{"compound": "ordered Mg0.5Zn0.5O", "space_group": "Pmc21", "system": "Ga-on-Mg substitution, chemically ordered alloy, growth conditions giving the lowest formation energy, Δμ(Ga) = -0.48 eV, Δμ(Mg) = -2.66 eV with respect to elemental Ga and Mg", "method": "r2SCAN with HSE06 band edges", "remark": "the host itself is unstable; the chemical potentials are unsure; not checked against measurements", "defect formation energy at the valence band maximum (q = +1) [eV]": -3.37, "formation energy with the Fermi level at midgap [eV]": -1.43}
{"compound": "bixbyite In2O3", "space_group": "Ia-3", "system": "complex of an In vacancy defect and a Ti-on-In substitution, 6-fold O-coordinated In site (mean distance 2.18 Å) and 6-fold O-coordinated In site (mean distance 2.19 Å), total magnetic moment 1 μB for q = -1 and 0 μB for q = -2, metastable configuration for q = -1", "method": "HISS", "remark": "one charge is never the lowest (negative U)", "mass-weighted structural difference ΔQ = (Σ mi ΔR_i²)^½ between charge states -1 and -2 [amu^½ Å]": 3.08, "largest atom displacement on changing charge state, -1/-2 [Å]": 0.17}
{"compound": "α-cristobalite SiO2(101) with 4.9 Si-CH3 per nm²", "system": "F atom (bonded to Si of the surface) of reacted ClF3 (split into ClF (with no bond to the surface), CH3F (with CH3 from the slab, with no bond to the surface) and F (on Si)), coverage 0.61 per nm²", "method": "PBEsol ΔSCF on r2SCAN+rVV10 geometries", "remark": "not checked against measurements; other products may be lower", "core-level F 1s binding-energy shift relative to F bonded to Cl in gaseous ClF3, a mean over 3 such atoms [eV]": -1.43}
{"compound": "hydroxylated β-Ga2O3(010), with 5.8 terminal OH and 5.8 bridging OH per nm²", "system": "reaction O-H* + SiH2Cl2 → O-SiH2Cl* + HCl (first ligand exchange), 1.37 nm² cell", "method": "rev-vdW-DF2//r2SCAN+rVV10", "remark": "r2SCAN+rVV10 missed its lab check on barriers; a higher saddle may lie on the way; a lower path may exist; other bonds change too", "Ea, measured from an intermediate [eV]": 1.02, "TS energy relative to isolated reactants [eV]": -0.10, "reverse barrier from an intermediate [eV]": 1.31, "overall energy barrier including desorption (largest rise from any state to a subsequent one) [eV]": 1.29}
{"compound": "V_O–2H complex near the Al2SiO5/GaN(0001) interface", "system": "0.8 Å deep in a-Al2SiO5 on Ga-face GaN (0001), interface 1", "method": "r2SCAN", "remark": "one site in one model; one charge is only metastable; the passivant doesn't stay bonded at the defect; its depth differs with its charge; the same calculation in HSE06 missed its lab check", "thermodynamic charge transition level ε(+3/+2) referenced to the GaN valence band maximum [eV]": -0.24}
{"compound": "α-Al2O3", "system": "Ca-on-Al substitution, charge state -1", "method": "PBEsol (partly with r2SCAN force constants) + T-matrix", "remark": "not checked against measurements; the defect's scattering is probably a little low; a charged defect's resonance can depend on the cell's size", "lowest phonon resonance frequency (sharp or broad resonance) in the scattering phase shifts [THz]": 5.1}
{"compound": "clean monoclinic HfO2(001) slab", "system": "surface Hf atom (bonded to 5 O, and to F of the adsorbate; 0.9 Å below the adsorbate-free surface's top heavy atom; Hf-O 2.01 to 2.19 Å, Hf-adsorbate F 2.12 Å) beside reacted hexafluorobutadiene (split into C4F4 (on Hf and O) and 2 × F (on Hf)), adsorbed at an areal density of 0.95/nm²", "method": "r2SCAN on r2SCAN+rVV10 geometries", "remark": "the surface is metastable, as it has a lower form; other products may be lower", "ground-state q_Bader(Hf) [e]": 2.65, "net Bader charge of the core-ionized hafnium atom, core-hole charge included [e]": 2.80}
{"compound": "amorphous InGaZnO4", "system": "O atom (bonded to 3 In and 1 Ga; 3.05 Å from the defect) at an O vacancy with one H 2.7 Å away (charge -1; as H on metal; the missing O was bonded to 1 In and 3 Zn; the metals nearest to the vacant site are In at 1.4 Å, Zn at 2.2 Å, Zn at 2.4 Å, Zn at 3.0 Å and In at 3.2 Å)", "method": "r2SCAN", "remark": "such values missed their lab check; a learned potential made the glass; metals trap two of the electrons, and in HSE06 such forms are almost never as stable as charge +1; includes a lasting rearrangement of the glass", "nuclear quadrupole coupling constant C_Q of ¹⁷O [MHz]": -2.66, "EFG asymmetry parameter η": 0.08}
{"compound": "SiHI(a) → SiI(a) + H(a) on CoSi2(110)-Co/Si", "method": "RPBE//rev-vdW-DF2", "remark": "not checked against measurements", "energy of reaction with all species adsorbed separately [eV]": -0.64}
{"compound": "α-Ga2O3:Zr (R-3c) with Zr_Ga on 6.25% of Ga sites, 2.6×10²¹ cm⁻³", "system": "neutral dopants in a periodic supercell, undoped r2SCAN lattice parameters, without SOC", "method": "TASK on r2SCAN geometries", "remark": "not checked against measurements; the band is ill-defined, so it's taken as rigid; the Fermi level is uncertain; dopant states pin the Fermi level, so the carrier count is an estimate", "EF relative to the CB edge [eV]": 1.563}
{"compound": "amorphous indium gallium oxide with an atomic In:Ga ratio of 2:1", "system": "In atom (bonded to 6 O at 2.07 to 2.32 Å), defect-free, melt-quenched sample 7", "method": "r2SCAN", "remark": "such values missed their lab check, which had only other elements; a learned potential made the glass", "¹¹⁵In nuclear quadrupole coupling constant (C_Q) [MHz]": 223, "EFG asymmetry parameter η": 0.60}
{"compound": "one O2 molecule on free-standing monolayer h-BN with a triangular 16-atom hole (ten B and six N) whose 12 rim atoms are replaced by O", "system": "the two faces of the relaxed defect are inequivalent, one labelled upper", "method": "RPBE-D3(0) on r2SCAN+rVV10 geometries", "remark": "r2SCAN+rVV10 missed its lab check on the few such cases measured", "adsorption energy in the physisorption well on the upper side, negative if bound [eV]": -0.099}
{"compound": "m-ZrO2", "system": "Sc-on-Zr substitution, total magnetic moment 1 μB for q = 0 and 0 μB for q = -1", "method": "HSE06", "remark": "the same atoms are lower as another defect; the carrier changes its orbital on the way; such barriers missed their lab check, and real ones can be far lower", "classical electron-capture energy barrier from the crossing of the configuration-coordinate curves, initial charge 0 [eV]": 2.35}
{"compound": "H-containing amorphous SiBCN (8 at.% H, simulated as Si28B24N54C8H10)", "system": "reaction Si-C + CH3OH → Si-OCH3 + H-C of one molecule with one Si-C bond, site-averaged over 3 representative bonds", "method": "r2SCAN on r2SCAN+rVV10 geometries", "remark": "the same calculation in r2SCAN+rVV10 missed its lab check on reaction energies; the glass is a bond-switching model; this glass's gap and easiest reactions may be those of defects; many such bonds gave no path; at some sites the attacked bond doesn't fully break", "energy of the product minus that of the free molecule plus the empty glass [eV]": 3.30}
{"compound": "clean C54-TiSi2(001)", "system": "surface Si atom (bonded to Si and 4 Ti, and to Ti of the adsorbate; level with the adsorbate-free surface's top heavy atom; one of 2 alike) beside intact adsorbed Ti(NMe2)4, adsorbed at an areal density of 0.64/nm²", "method": "RPBE ΔSCF on r2SCAN+rVV10 geometries", "remark": "its lab check passed, but had no case like this; the thin slab distorts; the surface is metastable, as it has a lower form; partly dissociated, with a bond stretched by over 18%", "binding energy of the Si 2p3/2 photoemission line (zero at the Fermi level, calibrated using one measured line) [eV]": 99.08, "Si 2p3/2 CLS relative to the substrate component [eV]": 0.01}
{"compound": "ordered Hf0.5Zr0.5O2", "space_group": "Pc", "system": "complex of a N-on-O substitution and a C-on-O substitution, polar orthorhombic phase, Hf and Zr in alternate (001) planes, charge +3, at a 4-fold site of O and a 3-fold site of O, C1 symmetry, local vibrational mode: the 3rd highest of 3", "method": "HSE06 at r2SCAN's lattice", "remark": "its lab check passed, but had no case like this; the structure may be metastable in r2SCAN; may lie within the host's longitudinal optical band", "ω_harm [cm-1]": 838}
{"compound": "polar Pca2₁ phase of ZrO2 with 6.25 cat.% Ga and compensating vacancies on 1.56% of O sites", "system": "(111) film biaxially strained by +1%, one Zr30Ga2O63 SQS, P reversal in 32 f.u., lowest path found, path unconstrained", "method": "PBEsol", "remark": "not checked against measurements", "ferroelectric switching barrier [meV per formula unit]": 24.8}
{"compound": "gaseous ZnCl(dmp)", "system": "name: chloro(3-dimethylaminopropyl)zinc", "method": "binary-encounter-Bethe (BEB) theory on G0W0 levels//ωB97X-D3(BJ)", "remark": "not checked against measurements", "electron energy E_max at peak ionization cross section [eV]": 78}
{"compound": "amorphous indium gallium oxide with an atomic In:Ga ratio of 3:1", "system": "O atom (of a hydroxyl; neighbours In at 2.08 Å (which has 5 O), In at 2.24 Å (6 O); H at 0.990 Å; 0.99 Å from the defect) at interstitial H (charge -1; as a hydroxyl; nearest metals In at 2.6 Å, In at 2.6 Å, In at 3.0 Å, In at 3.0 Å and Ga at 3.2 Å)", "method": "r2SCAN ΔSCF", "remark": "a learned potential made the glass; it may ionize in a larger cell; metals trap two of the electrons, and in HSE06 such forms are almost never as stable as charge +1; includes a lasting rearrangement of the glass; without the cell's charged background, about 0.2 eV higher per unit of positive charge", "O 1s chemical shift in binding energy, referenced to the average of all O sites in the defect-free film [eV]": 0.89}
{"compound": "aqueous reaction of the OH⁻ ion with Hf(OH)3-NH2 (a model cluster for the oxidised surface of hafnium nitride) that breaks the Hf–N bond", "system": "microsolvated by 3 additional H2O, c(etchant) = 1 mol/L, bond hydrolysis", "method": "PBE0-D3(BJ)/SMD//B3LYP-D4", "remark": "this method missed its lab check; includes the metal's uptake of water; the metal may hold too few waters", "G_rel of the reactant complex (RC) at 25 °C, with the infinitely separated reactants set to zero [kJ/mol]": -128.6, "relative Gibbs free energy of the Hf–N cleavage TS at 25 °C (separated reactants = 0) [kJ/mol]": -84.6, "G_rel of the product complex (25 °C, reference: infinitely separated reactants) [kJ/mol]": -114.3}
{"compound": "a single Ga adatom on bare TiN(111), ending in Ti", "method": "rev-vdW-DF2", "remark": "the same calculation in r2SCAN+rVV10 missed its lab check on metal adatoms; the program warned about an electronic state", "ΔE_ads from the free atom (negative = exothermic) [eV]": -3.347}
{"compound": "an O vacancy near the interface of orthorhombic Hf0.5Zr0.5O2(100) on amorphous Al2O3", "system": "4.2 Å into the amorphous Al2O3 from interface 1, at a site bonded to 3 Al", "method": "r2SCAN", "remark": "one site in one model; not converged with the cell's size; a lower structure may be missing; the same calculation in HSE06 missed its lab check", "effective correlation energy U_eff at charge state +1 [eV]": -0.12}
{"compound": "solid Zr2(C6H15NSi)2(NMe2)4 (C6H15NSi has SMILES CC[Si]([N-2])(CC)CC)", "system": "molecular crystal, space group P21/c, 2 formula units per primitive cell, hypothetical packing copied from the Ti analogue", "method": "r2SCAN-D4//rev-vdW-DF2", "remark": "the same calculation in rev-vdW-DF2 missed its lab check on differences between like compounds; melting and decomposition are ignored; this method overstates metal-organics' vapor pressures, on average over tenfold", "log10 of the 25 °C saturation vapor pressure in Pa": -3.5, "log10 of the 150 °C saturation vapor pressure in Pa": 2.9, "log10 of the 200 °C saturation vapor pressure in Pa": 4.5, "log10 of the 250 °C saturation vapor pressure in Pa": 5.8, "T_subl at p_sat = 1 Torr [K]": 402}
{"compound": "the aqueous cleavage of the Al-N bond of AlF2(H2O)-NHAl(OH)2(H2O) (a cluster model of AlN) by HF", "system": "3 further explicit waters, etchant at 1 mol/L, a path on which the metal first binds the new group", "method": "r2SCAN-D4/SMD//B3LYP-D4", "remark": "this method missed its lab check; the metal has fewer neighbors than in many solids, so may react far more easily than its film; the metal may hold too few waters; ωB97M-V's barriers on metals are below measured ones; forms with a further bridge, which can be much lower, were left out", "ΔG‡(25 °C, largest rise from reactants or any earlier minimum) [kJ/mol]": 46.6, "log10 of the per-bond transition state theory rate in s⁻¹ at 25 °C in 1 M etchant": 4.6}
{"compound": "a-InGaZnO (In:Ga:Zn = 3:2:1)", "system": "Ga atom (bonded to 4 O; 3.15 Å from the defect) at interstitial H (charge -1; as H on metal; nearest metals Zn at 1.8 Å, In at 1.9 Å, Ga at 2.6 Å, Ga at 3.0 Å and In at 3.0 Å)", "method": "r2SCAN", "remark": "not checked against measurements; a learned potential made the glass; usually not the lowest form at this charge; without the cell's charged background, about 0.2 eV higher per unit of positive charge; with the core hole its sign may differ", "initial-state Ga 1s binding energy relative to the average for gallium in the defect-free film [eV]": -0.10, "initial-state Ga 1s core-level binding energy shift relative to the same atom in the defect-free structure [eV]": -0.01}
{"compound": "V at the Mo(110)/TiN(111) coincidence interface with Ti-terminated TiN", "system": "one solute per 0.98 nm² of interface, lattice-matched at 14:13 surface cells with a 0.8° twist, mismatch strain of 0.2% and -2.7% taken up by TiN", "method": "r2SCAN", "remark": "not checked against measurements; an idealized interface, with no sites tried inside the TiN", "free-surface segregation energy, solute on the TiN fracture surface, referenced to a substitutional site in bulk molybdenum (negative if bound) [eV]": 1.15}
{"compound": "the reaction SiH2I2* → SiH2I* + I* on Ru/Si-terminated CsCl-type RuSi(110) precovered with 6.2 CO per nm²", "system": "0.97 nm² cell", "method": "optB88-vdW//rev-vdW-DF2", "remark": "the same calculation in rev-vdW-DF2 missed its lab check on clean surfaces' barriers; the saddle has no imaginary mode on a rigid slab; the clean surface's value is doubtful", "difference in gas-referenced transition-state energy between the covered and clean surfaces (covered − clean) [eV]": 1.82}
{"compound": "CF3C(O)CHC(CF2)OH* dissociating to CF2C(O)CHC(CF3)O* + H* on Al/Cu-terminated η2-CuAl(001) (b < c < a)", "method": "harmonic transition-state theory on RPBE//rev-vdW-DF2", "remark": "the surface itself rearranges", "log10 of the forward rate coefficient in s⁻¹ at 200 °C": 5.1, "log10 of the forward rate coefficient in s⁻¹ at 300 °C": 6.5, "log10 of the forward rate coefficient in s⁻¹ at 400 °C": 7.5, "log10 of the reverse rate coefficient in s⁻¹ per surface site at 300 °C, for unit coverages of the reacting species": -4.4}
{"compound": "sinoite (Si2N2O)", "system": "complex of an O vacancy defect and a B-on-Si substitution, lowest formation energy configuration for each q", "method": "HSE06", "remark": "the supercell may bias an open shell's anisotropy; not checked against measurements", "formation energy change ΔE_form of the defect in charge state 0 for a -1.5% hydrostatic change in cell volume [meV]": -56, "formation energy change ΔE_form of the defect in charge state 0 for a +1.5% hydrostatic change in cell volume [meV]": 52, "ΔE_form (-2% biaxial strain, (001) plane, q = 0) [meV]": -78, "ΔE_form (+2% biaxial strain, (001) plane, q = 0) [meV]": -31, "change in defect formation energy at -1% strain under uniaxial stress along [100], charge state 0 [meV]": 12, "change in defect formation energy at +1% strain under uniaxial stress along [100], charge state 0 [meV]": -33}
{"compound": "reaction Al(C2H5)2(hfac)* → Al(C2H5)(hfac)* + C2H5* on Al/Cu-terminated θ-CuAl2(101)", "system": "hfac: hexafluoroacetylacetonate", "method": "rev-vdW-DF2", "remark": "an earlier saddle may be higher; further bonds break past the saddle", "breaking Al-C bond distance at the TS [Å]": 2.73, "imaginary frequency of the transition state (magnitude, rigid slab) [cm-1]": 39, "transition-state net Bader charge of the adsorbate [e]": -1.44, "ZPE difference between transition state and initial state [eV]": -0.02}
{"compound": "a-InGaZnO (In:Ga:Zn = 2:1:3)", "system": "O atom (bonded to 4 Zn; 2.84 Å from the defect) at an O vacancy holding one H (charge -1; as H on metal; the missing O was bonded to 1 In and 2 Zn; nearest metals Zn at 1.2 Å, In at 1.8 Å, Zn at 2.0 Å, Zn at 3.2 Å and Zn at 3.3 Å)", "method": "HSE06 on r2SCAN geometries", "remark": "such values missed their lab check; a learned potential made the glass; it may ionize in a larger cell; metals trap two of the electrons, and in HSE06 such forms are almost never as stable as charge +1", "nuclear quadrupole coupling constant C_Q of ¹⁷O [MHz]": 1.37}
{"compound": "the aqueous oxidation of the Si-Si bond of Si(OH)-Si at a corner of a ten-atom cage cut from silicon and capped with H, as on a (111) face (a cluster model of silicon) by H2O2 with HCl", "system": "3 further explicit waters, etchant at 1 mol/L, its parts already together, multistep oxidation", "method": "ωB97M-V/SMD//B3LYP-D4", "remark": "this method missed its lab check", "ΔG‡(25 °C, largest rise from reactants or any earlier minimum) [kJ/mol]": 113.0, "log10 of the pseudo-first-order Eyring rate constant per bond in s⁻¹ at 25 °C and 1 mol/L preassociated etchant": -7.0}